Computed values

Compound; Symmetry; Case; Functional; Remark; Result; measured
orthorhombic K5AsS4Br2; Amm2; -; an independent-particle absorption spectrum (r²SCAN, shifted to HSE06's gap); -; "calculated offset of the absorption edge above E_g 0.50 eV; 589 nm birefringence 0.005; n(589 nm) 1.82"; -
CuPt-ordered InGaSb2; R3m; -; HSEsol; -; "calculated smallest direct band-gap energy E_g,dir 0.19 eV; bandgap calculated with spin–orbit coupling (SOC) 0.00 eV; density 5.74 g/cc; energy above the convex hull of competing phases 24 meV/atom"; Ga0.5In0.5Sb (alloy, F-43m): band gap = 0.34 eV, band gap = 0.43 eV
orthorhombic BeHCl; Immm; -; r²SCAN+rVV10; -; total magnetic moment per atom 0.00 Bohr magnetons per atom; -
α-Ga2O3; R-3c; -; DD-r²SCANH with spin-orbit coupling; -; calculated bandgap energy 5.84 eV; band gap = 5.1 eV (α, corundum)
rhombohedral intermetallic Mg2Pd3In3; R-3m; -; r2SCAN; -; "width of the photon-energy range with indefinite permittivity 0.00 eV; chroma C* 22; lightness index L* 90; a* value -5; yellowness (b*) 22; minimum principal-axis plasma energy ħω_p,min 5.38 eV"; -
orthorhombic iron boride (FeB); Cmcm; -; r²SCAN+rVV10; -; calculated bandgap energy 0.00 eV; FeB (Pnma): band gap = 0 eV (a metal, no gap)
A15 IrMo3; -; -; PBEsol, quasi-harmonic to first order; -; "direction-averaged linear CTE at room temperature from PBEsol 8.0 ppm/K; average α_L (PBEsol, 300–1000 K) 8.4 ppm/K; average Grüneisen parameter at room temperature (PBEsol) 2.68; PBEsol temperature derivative of pressure at constant volume at room temperature 7.20 MPa/K"; -
CuCdAlTe3; C2221; temperature: 600, bands: hse06, carriers: electrons, doping: 19; AMSET without the carriers' screening of phonons (r²SCAN's bands fitted to HSE06's, with spin-orbit coupling); -; "n-type carrier mobility at 600 K computed with AMSET 264 cm²/Vs; AMSET-calculated n-type mobility at 600 K along the axis with the second-highest mobility 268 cm²/Vs; relative contribution of polar optical phonons to electron scattering in the pure crystal at 600 K 94 %; polar optical phonon scattering rate of electrons in the pure crystal at 600 K 41.7 per ps; electron drift mobility μ computed using AMSET at a carrier density of 10¹⁹ cm⁻³ and 600 K 173 cm²/Vs; electron conductivity σ_n at 600 K (10¹⁹ electrons/cm³, AMSET) 277 S/cm"; -
tetragonal hafnium nickel silicide (HfNi2Si2); I4/mmm; -; r2SCAN; -; bulk elastic modulus 190 GPa; -
tetragonal lead praseodymium selenide (PbPr2Se4); I-42d; -; HSE06; 4f moments left out; total magnetic moment per atom 0.00 Bohr magnetons per atom; -
CaFe3Si4O12; C2; element: Fe; PBEsol+U+V; -; "average U value from linear response theory 7.11 eV; mean extended Hubbard parameter V for metal–ligand pairs (linear response) 0.95 eV; PBEsol+U+V d-orbital weight at the VBM 34 %"; -
GaSbO4; Cmmm; -; HSE06; -; "calculated smallest direct band-gap energy E_g,dir 3.16 eV; density 6.58 g/cc; energy above the convex hull of competing phases -99 meV/atom"; GaSbO4 (rutile, P42/mnm): density = 6.54 g/cm³
fresnoite-type VBa2Si2O8; -; -; r²SCAN+U; -; calculated bandgap energy 2.42 eV; -
orthorhombic ruthenium boride (RuB4); Pmmn; -; r2SCAN; -; "ρ(300 K) for 8 nm × 8 nm wire (r2SCAN, SOC-corrected where applicable) 36.2 μΩ cm; r2SCAN Drude scattering time τ of electrons at room temperature, including any SOC correction 30.6 fs; phonon-limited resistivity at 77 K from the Ziman formula (r2SCAN, including any spin-orbit correction) 0.74 μΩ cm; Drude plasma frequency from r2SCAN, SOC-corrected where applicable 2.57 eV; temperature coefficient of the phonon-limited resistivity at room temperature (r2SCAN, with any spin-orbit correction) 0.554 % per K; resistivity anisotropy ρ_max/ρ_min 3.93"; -
rhombohedral K2CdC2O6; R-3m; -; r2SCAN; -; volume per atom 13.3 A^3/atom; -
AlNbO4; P2/c; -; r2SCAN; -; "density 5.07 g/cc; energy above the convex hull of competing phases 15 meV/atom; cohesive energy per atom 6.64 eV atom⁻¹"; -